Computed values

When dimolybdenum phosphide (Mo2P) (#141) is calculated with revPBE (remark: doubtful: it includes the strain energy of another functional's geometry), the enthalpy of formation is 0.18 eV/atom.

When CrTaTe4 (P-6m2) is calculated with rev-vdW-DF2, the enthalpy of formation is -0.17 eV/atom.

When Li3Ga (Fm-3m) is calculated with r2SCAN, the enthalpy of formation is -0.22 eV/atom.

When DyCr5Fe2Cu5 (Imm2) is calculated with PBE, the enthalpy of formation is 0.17 eV/atom.

When Ti2SnMoS8 (#12) is calculated with PBE+SOC (remark: doubtful: it includes the strain energy of another functional's geometry), the enthalpy of formation is -0.91 eV/atom.

When 6H-carborundum (#186) (P63mc starting geometry) is calculated with LAK (remark: doubtful: it includes the strain energy of another functional's geometry), the enthalpy of formation is -0.30 eV/atom. Experiment gives it a formation enthalpy of -65.2 kJ/mol (6H, 298 K).

We ran MACE-MPA-0 (machine-learned potential) on CsAgO (#139) (I4/m starting geometry) and found that its enthalpy of formation is -0.87 eV/atom.

When Ti3MoSi4 (Pmmm) is calculated with PBEsol, the enthalpy of formation is -0.51 eV/atom.